Calculated properties

rhombohedral SnS2 [R-3m], two-dimensional crystal, 2-layer slab by rVV10 → reciprocal of the direction-averaged inverse hole effective mass 1.860 m_e
monoclinic Bi5SbS4Te5 [Cm] by LDA (remark: doubtful) → reciprocal of the direction-averaged inverse hole effective mass 0.286 m_e
CdAl4P4S [Cm] by r²SCAN+D4 → reciprocal of the direction-averaged inverse hole effective mass 0.433 m_e, optical transition energy (median) 5.415 eV
monoclinic Al5In3Se8 [Cm] by rev-vdW-DF2 → reciprocal of the direction-averaged inverse hole effective mass 0.306 m_e, alloy formation enthalpy from the P63/mmc parent compounds InSe and AlSe -5.519 meV per atom
tetragonal LiLuS2 [I41/amd] by LDA → reciprocal of the direction-averaged inverse hole effective mass 0.487 m_e
monoclinic In5GaPAs5 [Cm] by r2SCAN (remark: doubtful: the gap is so narrow that the bands may be inverted) → reciprocal of the direction-averaged inverse hole effective mass 0.066 m_e
Ba3SrCa2O6 [P-62m] by r2SCAN → reciprocal of the direction-averaged inverse hole effective mass 1.000 m_e, alloy formation enthalpy from the P-6m2 parent compounds BaSrO2 and BaCaO2 2.987 meV per atom
orthorhombic CsK2Cl3 [Immm] by vdW-DF-C09 (remark: doubtful) → reciprocal of the direction-averaged inverse hole effective mass 1.549 m_e